Simulation summary

According to PET-MAD-S 1.6 (machine-learned potential), Pb6S3Se2Te (C2/m, monoclinic) has an incompressibility of 38 GPa.

At the GGA-PBEsol level, intermetallic Cu3Sn (I4/mmm, tetragonal) shows an intrinsic resistivity at 300 K of 5.6 μΩ cm. Experimentally, Cu3Sn (phase not stated) has a resistivity of 8.93 μΩ cm (298 K).

At the r2SCAN+SOC level, ordered Hf0.5Zr0.5AsS (Imm2, orthorhombic) (remark: doubtful: it includes the strain energy of another functional's geometry) shows an enthalpy of formation of -1.40 eV per atom.

According to r²SCAN, the calcium titanium antimonide CaTiSb2 (R3m, rhombohedral) has an average volume per atom of 26.6 A^3/atom.

According to r²SCAN, intermetallic TaNi (P4/nmm, tetragonal) has a calculated density of 13.96 g/cc, a mean NN distance of 2.570 angstrom, a lattice parameter along the a axis of 3.140 angstrom, a unit cell dimension c of 5.782 angstrom and a mean bond length between the Ni site and its 14 nearest neighbours of 2.785 angstrom.

According to LDA, YLuZr (P3m1) has an average volume per atom of 25.1 A^3/atom.

According to LDA, Heusler GaCo2Fe (+0.75% uniaxial strain along [111]) has a DOS near EF (about ±0.2 eV) of 0.361 states/eV per atom, an average electron speed at the Fermi level of 4.996 10⁵ m/s, a spin polarization P close to the Fermi level of 27.59 % and a highest spin moment of any atom of 2.662 Bohr magnetons.

According to r2SCAN+rVV10, intermetallic HfAgNiCu (Pmmm, orthorhombic) has an enthalpy of formation of 0.01 eV per atom.

According to PBEsol+D3(BJ), B2AsN (P-4m2, tetragonal) has an average volume per atom of 9.3 A^3/atom.

According to PET-OMat-S (machine-learned potential), the manganese indium gallium telluride MnInGaTe4 (I-4, tetragonal) (remark: not the ground state) has an enthalpy of formation of -0.29 eV per atom.

At the HSE level, intermetallic Ti2MoAl2 (C2/m, monoclinic) shows an enthalpy of formation of -0.33 eV per atom.

At the HSE06+BSE level, HfSnO4 (P-421m) shows a real part of the complex refractive index at 589 nm with excitonic effects of 2.050.

According to PBEsol+D3, the magnesium cadmium zinc telluride Mg2CdZn3Te6 (P3m1, trigonal) has a computed VBM–CBM gap of 1.06 eV.

According to HISS, ZrScRh10 (C2/m) (-2.25% uniaxial strain along [100], other dimensions held) has a DOS near EF (about ±0.4 eV) of 0.639 states/eV per atom, an energy difference ΔE with respect to the unstrained lattice of 8.435 meV atom⁻¹ and a σ_uniaxial (tensile > 0) of -8.727 GPa.

At the MACE-MPA-0 (machine-learned potential) level, intermetallic Co2IrAl3 (P4/mmm, tetragonal) shows an average volume per atom of 12.3 A^3/atom.

According to PET-OMat-S (machine-learned potential), MnGaP2O8 (C2) has an incompressibility of 20 GPa.